With LC-ωPBE-D3(BJ)/SMD//B3LYP-D4 with no outer waters, we obtain for the aqueous conversion of [Cu(C6H6NO6)(H2O)2]⁻ (octahedral, doublet, ligand bound by 1 amine N and 3 carboxyl O) to [Cu(C6H6NO6)(H2O)]⁻ (trigonal bipyramidal, doublet, ligand bound by 1 amine N and 3 carboxyl O) (balanced by liquid water; ligand, in any protonation state: nitrilotriacetate) (remark: not checked against measurements) a standard Gibbs energy change at 25 °C of -11.5 kJ/mol. With rev-vdW-DF2, we obtain for the band of the rock of CH3 bonded to N (the highest in wavenumber of 3 such; 3 modes per cell) at the reacting site after the step O-SiMe3* + Sn(NMe2)4 → O-Sn(NMe2)3* + SiMe3(NMe2) (earlier: SiMe3(NMe2) binds at O-H and loses NMe2 as HNMe2) on SiO₂(101) (α-cristobalite, 4.9 single silanols/nm²) (cell area 1.6 nm²) (remark: not checked against measurements; the product may have lower forms) an infrared intensity (per cell, field normal to the surface) of 4.9 km/mol. With HISS, we obtain for O_i point defect near the interface of a-HfO₂ on a-InGa₃Zn₂O₈ (interface 2, depth 0.0 Å (a-HfO₂), coordinated by 2 O at charge +2 and by 2 Hf, 1 In, 1 Zn at charge -2) (remark: one site in one model; includes a wider rearrangement of the stack; the defect moves or rebonds away from this site; not converged with the cell's size; the same calculation in HSE06 missed its lab check) a transition level above valence band of amorphous InGa3Zn2O8 (0/-2) of 2.30 eV. Calculations on Ru randomly substituted for Cu in cubic copper (space group Fm3̄m, no. 225) (12.0 for every 100 atomic sites of the perfect crystal) with r2SCAN on PBEsol geometries yield a rough share of the projected density of states at the Fermi level (on Cu) of 51 % and a rough share of the projected density of states at the Fermi level (on Ru) of 49 %. Calculations on a carbon-for-oxygen substitution in bixbyite indium oxide (μ_tot(q = +3) = 1 μB, μ_tot(q = +2) = 0 μB) with r2SCAN + one-dimensional multiphonon theory with HSE06 coupling (remark: it has rearranged away from the named sites; a lower state was found; one charge is never the lowest (negative U); from an extrapolated curve; near or past the s-wave limit, so it only shows fast capture; such values missed their lab check badly, and real capture can be far faster) yield a direct multiphonon capture cross-section at 300 K (electron capture at charge +3) of 1.1e-11 cm². Calculations on an ordered monolayer of the phosphonic acid C7H9O3P (R-PO(OH)2 → RPO3H* + ½ H2, R = benzyl) on (110) face of bare molybdenum (grafting density 4.09 molecules/nm², 2 per simulation cell) with rev-vdW-DF2 (remark: this kind of calculation missed its lab check; such tilts were far too large) yield a mean tilt of the tails from the surface normal of 46 degrees. With r²SCAN, we obtain for interstitial H near the interface of amorphous Al2O3 on bixbyite In2O3(001) (2.6 Å into the bixbyite In2O3 from interface 2, bonded to 1 O at charge +1, bonded to 1 Al + 1 In at charge -1) (remark: one site in one model; shallow levels aren't counted) a stable charge across the gap of bixbyite In2O3 of 1 e. With rev-vdW-DF2 on r2SCAN+rVV10 geometries, we obtain for one triplet O2 molecule in MgSiO₃ in the amorphous state (at one cell's bottleneck, in a ring of 1 Mg, 4 Si and 5 O atoms, centred 1.8 Å from the nearest atom of the undisturbed glass, closest contact O to Mg 2.14 Å) (remark: not checked against measurements; a learned potential made the glass; the search can miss sites where the gas takes an electron or reacts; a lower path may be missing) a barrier to permeation (highest point of the easiest path through the glass, relative to the free gas) of 2.81 eV and a barrier to diffusion (highest point of the easiest path through the glass, relative to the lowest site) of 2.78 eV. With r2SCAN+rVV10, we obtain for the reaction SnH2* → Sn* + H2(g) (elimination from an adsorbed fragment; the group's H leaves with one of its own H atoms) bridging neighbouring atoms of two dimers in one row (Ge and Ge) on otherwise H-covered Ge(001)-2×1 (2.56 nm² cell) (remark: not checked against measurements) an activation barrier of 1.56 eV and a reverse barrier (from the adsorbed products) of 1.15 eV. Calculations on an In atom (bonded to 5 O; 3.64 Å from the defect) at an O vacancy holding one H (charge +1; as H on metal; the missing O was bonded to 2 Ga and 1 Zn; nearest metals Ga at 1.6 Å, Zn at 2.6 Å, Ga at 2.7 Å, Ga at 2.9 Å and Ga at 3.1 Å) in amorphous In-Ga-Zn oxide (In:Ga:Zn = 1:2:1) with r²SCAN (remark: not checked against measurements; a learned potential made the glass; without the cell's charged background, about 0.2 eV higher per unit of positive charge; with the core hole its sign may differ) yield an initial-state In 1s binding-energy shift (relative to its element's mean in the defect-free film) of -0.35 eV and an initial-state In 1s binding-energy shift (relative to the same atom without the defect) of 0.07 eV. Calculations on aluminum in an interstitial position in rhombohedral indium gallium zinc oxide (space group R3m, no. 160) (ordered approximant, net defect charge +3 e, 1×10²⁶ defects/m³, e-ph scattering omitted) with HSE06 (partly with r2SCAN force constants) + T-matrix and Boltzmann transport (remark: the same calculation in r2SCAN missed its lab check on dopants that give free carriers; the defect's scattering is probably a little low; the real, disordered material conducts heat much less well) yield a mean phonon-defect scattering rate (0.5 THz) of 0.13 ns⁻¹, a mean phonon-defect scattering rate (1 THz) of 2.6 ns⁻¹, a mean phonon-defect scattering rate (1.5 THz) of 73 ns⁻¹, a mean phonon-defect scattering rate (2 THz) of 96 ns⁻¹, a mean phonon-defect scattering rate (3 THz) of 110 ns⁻¹ and a mean phonon-defect scattering rate (4 THz) of 150 ns⁻¹. With HSE06, we obtain for a boron-for-beryllium substitution in wurtzite beryllium oxide (space group P6₃mc, no. 186) (μ_tot(q = -2) = 1 μB, μ_tot(q = -3) = 0 μB, q = -2 in a metastable atomic configuration) (remark: one charge is never the lowest (negative U); such values missed their lab check) a relaxation energy (charge -2, from the geometry of charge -3) of 2.41 eV and a relaxation energy (charge -3, from the geometry of charge -2) of 2.52 eV. Calculations on a C atom (in C2H6N; bonded to 3 H and N; one of 2 alike) of reacted HfCp(NMe2)3 (split into C9H17HfN2 (on O) and C2H6N (on Sn)) on bare r-SnO₂(110) (rutile phase) (areal coverage of 0.78 per square nanometer) with HSE06 ΔSCF on r2SCAN+rVV10 geometries (remark: not checked against measurements; other products may be lower) yield a core-level C 1s binding-energy shift (relative to C bonded to 3 H and N in gaseous HfCp(NMe2)3) of 0.23 eV. With r²SCAN, we obtain for a Zn atom (bonded to 4 O; 2.44 Å from the defect) at an O vacancy (charge +2; the missing O was bonded to 1 Ga and 3 Zn; nearest metals Ga at 2.1 Å, Zn at 2.2 Å, Zn at 2.3 Å, Zn at 2.4 Å and Zn at 3.7 Å) in amorphous Ga-Zn oxide (Ga:Zn = 1:1) (remark: such values missed their lab check; a learned potential made the glass) a quadrupole coupling C_Q of ⁶⁷Zn of 44.2 MHz and a field-gradient asymmetry η of 0.49. Calculations on the gas-phase dissociation Ni(OH)(dmamp)⁺ → Ni(OH)⁺ + dmamp (dmamp: 1-dimethylamino-2-methyl-2-propoxo) with ωB97M-V//ωB97X-D3(BJ) (remark: not checked against measurements) yield a dissociation energy at 0 K of 4.73 eV. Calculations on BeTe (space group F-43m) (in tension along [110], other stresses relaxed) with PBEsol (remark: the same calculation in r2SCAN missed its lab check) yield an ideal tensile strength (first peak of the true stress) of 12.1 GPa. Calculations on Al(CH3)2Cl adsorbed on Al-terminated RuAl(100) precovered with 1.9 dmbd per nm² (1.61 nm² cell, dmbd: 2,3-dimethylbutadiene) with r2SCAN+rVV10//rev-vdW-DF2 (remark: the same calculation in rev-vdW-DF2 missed its lab check on clean surfaces) yield an adsorption energy (negative if bound) of -1.81 eV. Calculations on an O atom (bonded to 3 Ga; 2.71 Å from the defect) (the lower in coupling of 2 such) at interstitial H (charge -1; as H on metal; nearest metals Ga at 1.6 Å, Ga at 2.3 Å, Ga at 3.0 Å, Ga at 3.1 Å and Ga at 3.2 Å) in amorphous Ga2O3 with HSE06 on r2SCAN geometries (remark: such values missed their lab check; a learned potential made the glass; usually not the lowest form at this charge) yield a quadrupole coupling C_Q of ¹⁷O of 4.92 MHz. With HSE06 on r2SCAN geometries, we obtain for an O atom (bonded to 2 In and 2 Zn; 3.56 Å from the defect) at an O vacancy holding two H (charge +2; as one H on metal and a hydroxyl; the missing O was bonded to 2 In and 2 Zn; nearest metals Zn at 1.9 Å, In at 2.4 Å, Zn at 2.7 Å, In at 2.7 Å and Zn at 3.1 Å) in non-crystalline In-Zn oxide of metal composition In:Zn = 1:2 (remark: such values missed their lab check; a learned potential made the glass) a quadrupole coupling C_Q of ¹⁷O of -2.79 MHz. Calculations on In-O bond breaking by NH₃(aq) in In₂O₃ modeled as an In(OH)₂(H₂O)-OIn(OH)₂(H₂O) cluster (explicit solvation by 3 further H2O, 1 mol dm⁻³ etchant, mechanism in which the metal first coordinates the new ligand) with r2SCAN-D4/SMD//B3LYP-D4 (remark: this method missed its lab check; includes the metal's uptake of water; the metal may hold too few waters; forms with a further bridge, which can be much lower, were left out) yield a Gibbs energy of the reactant complex relative to the separated reactants (25 °C) of -56.6 kJ/mol. With r2SCAN+rVV10, we obtain for MoO₂Cl₂ adsorbed on TiN(111) terminated by a complete F layer on the sites of the next N layer (non-dissociative adsorption, θ = 1.08 nm⁻²) (remark: partly dissociated, with a bond stretched by over 18%; an idealized termination; at best metastable, as a reacted form is lower in r2SCAN+rVV10; a bond of the surface opens) a deformation energy of the surface of 2.42 eV, a deformation energy of the adsorbate of 2.40 eV, an interaction energy of the deformed adsorbate and surface of -5.61 eV, a nonlocal dispersion term of the adsorption energy of -0.48 eV, a zero-point energy change on adsorption of 0.03 eV and a highest harmonic wavenumber of the adsorbate of 1044 cm-1. Calculations on the gas-phase abstraction Rh(MeCp)(chd) + CH3 → Rh(cyclo[C(CH2)CHCHCHCH])(chd) + CH4 (chd: 1,3-cyclohexadiene) with PBE0-D3(BJ)//ωB97X-D3(BJ) (remark: the same calculation in ωB97M-V missed its lab check on transition metals' reaction enthalpies) yield a reaction enthalpy at 298 K of -58.8 kJ/mol. With r²SCAN, we obtain for manganese substituted on a Si site at the CSL interface between C54-type TiSi₂(001) and Ti-terminated TiN(111) (most favourable site, one solute atom every 1.38 nm², surface cells coinciding 7:19, rotation angle 4.2°, TiN strained -3.1%/-3.6%, a-shortest, c-longest axis setting) (remark: an idealized interface, with no sites tried inside the TiN; the host has moments that may be an artifact; the interface was relaxed in a higher electronic state) a shortest Mn-Si distance from the solute of 2.26 Å, a shortest Mn-Ti distance from the solute of 2.51 Å, a Hirshfeld magnetic moment of the Mn solute of 1.36 μB and a Voronoi volume of the Mn solute of 12.7 Å³. With r2SCAN ΔSCF, we obtain for S on O's site next to Y on Hf's site in monoclinic HfO2 (space group P21/c) (charge +3, on the O site with 3 Hf at 2.04 to 2.14 Å, atom: Y with 6 O at 2.11 to 2.29 Å and 1 S at 3.09 Å, part of the defect) (remark: such values missed their lab check, which had only other elements) a core-level Y 3d binding-energy shift (relative to Y on Hf's site at charge -1) of 1.37 eV, an initial-state part of the Y 3d shift (relative to Y on Hf's site at charge -1) of 1.40 eV and a final-state (screening) part of the Y 3d shift (relative to Y on Hf's site at charge -1) of -0.03 eV.